SiH3-SnH3 + HO2⁻ reaction in aqueous solution (Si–Sn bond oxidation, SiGeSn cluster model), microsolvated by 3 additional H2O, c(etchant) = 1 mol/L, oxidation in multiple steps; PBE0-D3(BJ)/SMD//B3LYP-D4 (remark: this method missed its lab check; the change with temperature is unreliable); log10 of the Eyring rate constant per bond (s⁻¹) at 80 °C and 1 M etchant: 6.7
the aqueous oxidation of the Si-H bond of Si(SiH3)(OH)2-H (a cluster model of silicon) by H2O2 with HCl, 3 further explicit waters, etchant at 1 mol/L, its parts already together, multistep oxidation; r2SCAN-D4/SMD//B3LYP-D4 (remark: this method missed its lab check; the change with temperature is unreliable); log10 of the Eyring rate constant per bond (s⁻¹) at 80 °C and 1 M preassociated etchant: 1.9
Si-O bond rupture in SiH3-OH induced by OH⁻ in aqueous solution, plus 3 explicit H2O, etchant conc. 1 M, proceeding associatively; PBE0-D3(BJ)/SMD//B3LYP-D4 (remark: this method missed its lab check; the change with temperature is unreliable); log10 of the Eyring rate constant per bond (s⁻¹) at 80 °C and 1 M etchant: 4.9
the aqueous cleavage of the Al-N bond of Al(OH)2(H2O)-NH2 (a cluster model of AlN) by acid hydrolysis with H3O⁺, 3 further explicit waters, etchant at 1 mol/L, hydrolysis; ωB97M-V/C-PCM//B3LYP-D4 (remark: this method missed its lab check; the change with temperature is unreliable; the metal has fewer neighbors than in many solids, so may react far more easily than its film; the metal may hold too few waters; ωB97M-V's barriers on metals are below measured ones); log10 of the Eyring rate constant per bond (s⁻¹) at 80 °C and 1 M etchant: 7.4; log10 of the Eyring rate constant per bond (s⁻¹) at 160 °C and 1 M etchant: 6.9
cleavage of the B–O bond in the borosilicate glass model cluster B(OH)2–OSi(OH)3 by aqueous F⁻, plus 6 explicit H2O, etchant conc. 1 M, proceeding associatively; PBE0-D3(BJ)/SMD//B3LYP-D4 (remark: this method missed its lab check; the change with temperature is unreliable); log10 of the Eyring rate constant per bond (s⁻¹) at 80 °C and 1 M etchant: 4.3
Hf-O bond breaking by H2O2(aq), without O-O scission, in HfO2 modeled as a Hf(OH)2F-OHf(OH)3 cluster, 3 additional explicit water molecules, 1 M etchant, pathway in which the metal first binds the incoming group; ωB97M-V/C-PCM//B3LYP-D4 (remark: this method missed its lab check; the change with temperature is unreliable; the metal has fewer neighbors than in many solids, so may react far more easily than its film; the metal may hold too few waters; ωB97M-V's barriers on metals are below measured ones; forms with a further bridge, which can be much lower, were left out); log10 of the Eyring rate constant per bond (s⁻¹) at 80 °C and 1 M etchant: 1.6
HF2⁻-mediated Si–O bond scission in the SiO2 model cluster Si(OH)2F-OSi(OH)3 in water, plus 3 explicit H2O, etchant conc. 1 M, proceeding associatively; DLPNO-CCSD(T)/CBS//B3LYP-D4 plus ωB97M-V/SMD solvation (remark: this method missed its lab check); log10 of the Eyring rate constant per bond (s⁻¹) at 25 °C and 1 M etchant: 5.7
the aqueous cleavage of the Si-Ge bond of SiF3-Ge(GeH3)3 (a cluster model of SiGe) by OH⁻, 3 further explicit waters, etchant at 1 mol/L, associative path; ωB97M-V/C-PCM//B3LYP-D4 (remark: this method missed its lab check; the change with temperature is unreliable; rough, as its top isn't a saddle; ωB97M-V's barriers for Ge and SiGe are far above those from measured etch rates); log10 of the Eyring rate constant per bond (s⁻¹) at 80 °C and 1 M etchant: 4.5
breaking of the silicon–silicon bond in SiH3-SiH3 (a molecular model of silicon) by the OH⁻ ion in water, plus 4 explicit H2O, etchant conc. 1 M, proceeding associatively; PBE0-D3(BJ)/SMD//B3LYP-D4 (remark: this method missed its lab check; the change with temperature is unreliable); log10 of the Eyring rate constant per bond (s⁻¹) at 80 °C and 1 M etchant: 4.2
H2PO4⁻-mediated Sn–O bond scission in the SnO2 model cluster Sn(OH)3-OSn(OH)3 in water, 3 additional explicit water molecules, 1 M etchant, pathway in which the metal first binds the incoming group; LC-ωPBE-D3(BJ)/SMD//B3LYP-D4 (remark: this method missed its lab check; the change with temperature is unreliable; rough, as its top isn't a saddle; the metal has fewer neighbors than in many solids, so may react far more easily than its film; the metal may hold too few waters; ωB97M-V's barriers on metals are below measured ones; forms with a further bridge, which can be much lower, were left out); log10 of the Eyring rate constant per bond (s⁻¹) at 80 °C and 1 M etchant: 6.8; log10 of the Eyring rate constant per bond (s⁻¹) at 160 °C and 1 M etchant: 8.0
aqueous oxidation of the Si-H bond of Si-H at a corner of a ten-atom cage cut from silicon and capped with H, as on a (111) face (a cluster model of silicon) by H2O2 with F⁻, microsolvated by 3 additional waters, 1 M etchant with its components preassociated, oxidation via a stepwise route; ωB97M-V/C-PCM//B3LYP-D4 (remark: this method missed its lab check; the change with temperature is unreliable); log10 of the Eyring rate constant per bond (s⁻¹) at 80 °C and 1 M preassociated etchant: -7.5
Si-Si oxidation in SiF3-SiH3 (Si cluster model) by aqueous H2O2 + HF, microsolvated by 3 additional waters, 1 M etchant with its components preassociated, oxidation via a stepwise route; PBE0-D3(BJ)/SMD//B3LYP-D4 (remark: this method missed its lab check; the change with temperature is unreliable); log10 of the Eyring rate constant per bond (s⁻¹) at 80 °C and 1 M preassociated etchant: 3.9
aqueous cleavage of the Si-N bond of SiH3-NHSiH3 (a cluster model of hydrogen-rich nitride or polysilazane) by F⁻, plus 3 explicit H2O, etchant conc. 1 M, proceeding associatively; LC-ωPBE-D3(BJ)/SMD//B3LYP-D4 (remark: this method missed its lab check; the change with temperature is unreliable; rough, as its top isn't a saddle; ωB97M-V's Si-N barriers are far below those from measured etch rates); log10 of the Eyring rate constant per bond (s⁻¹) at 80 °C and 1 M etchant: -1.2
aqueous cleavage of the Si-Si bond of SiH3-SiH3 (a cluster model of silicon) by F⁻, plus 6 explicit H2O, etchant conc. 1 M, proceeding associatively; r2SCAN-D4/SMD//B3LYP-D4 (remark: this method missed its lab check; the change with temperature is unreliable; rough, as its top isn't a saddle); log10 of the Eyring rate constant per bond (s⁻¹) at 80 °C and 1 M etchant: -1.9
the aqueous cleavage of the Si-Si bond of SiH(OH)-Si on an edge of a ten-atom cage cut from silicon and capped with H, as on a (100) face (a cluster model of silicon) by NH2O⁻, 3 further explicit waters, etchant at 1 mol/L, associative path; r2SCAN-D4/SMD//B3LYP-D4 (remark: this method missed its lab check; the change with temperature is unreliable); log10 of the Eyring rate constant per bond (s⁻¹) at 80 °C and 1 M etchant: 6.8
Ti–O bond cleavage in Ti(OH)3-OTi(OH)3 (a cluster model of TiO2) by NH3 in aqueous solution, 3 additional explicit water molecules, 1 M etchant, pathway in which the metal first binds the incoming group; ωB97M-V/C-PCM//B3LYP-D4 (remark: this method missed its lab check; the change with temperature is unreliable; B3LYP-D4 and ωB97M-V disagree, so the saddle may be misplaced; the metal has fewer neighbors than in many solids, so may react far more easily than its film; the metal may hold too few waters; ωB97M-V's barriers on metals are below measured ones; forms with a further bridge, which can be much lower, were left out); log10 of the Eyring rate constant per bond (s⁻¹) at 80 °C and 1 M etchant: 6.6
aqueous cleavage of the Ga-O bond of Ga(OH)2(H2O)-OZn(OH)(H2O)2 (a cluster model of an oxide of In, Ga, Zn or Sn, such as IGZO or ITO) by acid hydrolysis with H3O⁺, explicit solvation by 3 extra waters, 1 molar etchant, hydrolytic mechanism; ωB97M-V/SMD//B3LYP-D4 (remark: this method missed its lab check; the metal has fewer neighbors than in many solids, so may react far more easily than its film; the metal may hold too few waters; ωB97M-V's barriers on metals are below measured ones; forms with a further bridge, which can be much lower, were left out); log10 of the Eyring rate constant per bond (s⁻¹) at 25 °C and 1 M etchant: 1.1
the aqueous cleavage of the Zr-O bond of ZrF3-OSi(OH)3 (a cluster model of a silicate of Zr) by OH⁻, 3 further explicit waters, etchant at 1 mol/L, hydrolysis; ωB97M-V/C-PCM//B3LYP-D4 (remark: this method missed its lab check; the change with temperature is unreliable; the metal has fewer neighbors than in many solids, so may react far more easily than its film; the metal may hold too few waters; ωB97M-V's barriers on metals are below measured ones; forms with a further bridge, which can be much lower, were left out); log10 of the Eyring rate constant per bond (s⁻¹) at 80 °C and 1 M etchant: 3.6
the aqueous cleavage of the Si-O bond of Si(OH)3-OCH3 (a cluster model of deposited SiO2) by H3PO4, 3 further explicit waters, etchant at 1 mol/L, associative path; PBE0-D3(BJ)/SMD//B3LYP-D4 (remark: this method missed its lab check; the change with temperature is unreliable); log10 of the Eyring rate constant per bond (s⁻¹) at 80 °C and 1 M etchant: 1.8; log10 of the Eyring rate constant per bond (s⁻¹) at 160 °C and 1 M etchant: 1.8
reaction SiF3-H + OH⁻ in water with N(CH3)4⁺, breaking the Si-H bond, associative route in 1 M pre-associated etchant with 3 extra explicit solvent waters; PBE0-D3(BJ)/SMD//B3LYP-D4 (remark: this method missed its lab check; the change with temperature is unreliable; another path, with a much lower barrier, may be taken instead); log10 of the Eyring rate constant per bond (s⁻¹) at 80 °C and 1 M preassociated etchant: -1.3
Sc-O bond breaking by H2O2(aq), without O-O scission, in Sc2O3 modeled as a Sc(OH)2(H2O)-OSc(OH)2(H2O) cluster, 3 additional explicit water molecules, 1 M etchant, pathway in which the metal first binds the incoming group; r2SCAN-D4/SMD//B3LYP-D4 (remark: this method missed its lab check; the change with temperature is unreliable; the metal has fewer neighbors than in many solids, so may react far more easily than its film; the metal may hold too few waters; ωB97M-V's barriers on metals are below measured ones; forms with a further bridge, which can be much lower, were left out); log10 of the Eyring rate constant per bond (s⁻¹) at 80 °C and 1 M etchant: 6.0
Zr–O bond cleavage in Zr(OH)3-OZr(OH)3 (a cluster model of ZrO2) by HF in aqueous solution, +1 explicit H₂O, etchant 1 mol/L, metal coordinates the incoming group first; r2SCAN-D4/SMD//B3LYP-D4 (remark: this method missed its lab check; the change with temperature is unreliable; rough, as its top isn't a saddle; the metal has fewer neighbors than in many solids, so may react far more easily than its film; the metal may hold too few waters; ωB97M-V's barriers on metals are below measured ones; forms with a further bridge, which can be much lower, were left out); log10 of the Eyring rate constant per bond (s⁻¹) at 80 °C and 1 M etchant: 4.7
Ga–As bond cleavage in Ga(OH)2(H2O)-AsH2 (a cluster model of GaAs) by HF in aqueous solution, no additional explicit waters, 1 M etchant, path with the incoming group binding the metal first; DLPNO-CCSD(T)/CBS//B3LYP-D4 plus ωB97M-V/SMD solvation (remark: this method missed its lab check; the change with temperature is unreliable; the metal has fewer neighbors than in many solids, so may react far more easily than its film; the metal may hold too few waters; ωB97M-V's barriers on metals are below measured ones); log10 of the Eyring rate constant per bond (s⁻¹) at 80 °C and 1 M etchant: -1.2
aqueous Si-Si bond cleavage of SiF2-Si by F⁻ plus NH4⁺, ten-atom silicon cage capped with H, edge site, as on the (100) face (cluster model), associative route in 1 M pre-associated etchant with 3 extra explicit solvent waters; ωB97M-V/C-PCM//B3LYP-D4 (remark: this method missed its lab check; the change with temperature is unreliable); log10 of the Eyring rate constant per bond (s⁻¹) at 80 °C and 1 M preassociated etchant: 5.3